First-principles data

Calculations on interstitial carbon near the 4H-SiC(11$\bar{2}$0)/SiO$_2$ interface (0.7 Å from interface 2 on the a-SiO$_2$ side, q = +2: 1 C + 1 O neighbours, q = -2: 1 O + 2 Si neighbours) with TASK (remark: one site in one model; shallow levels aren't counted; includes a wider rearrangement of the stack) yield a stable charge state at the VBM of 4H-SiC of 2 e and a stable charge state for E$_F$ at the 4H-SiC conduction band minimum of 0.00 e.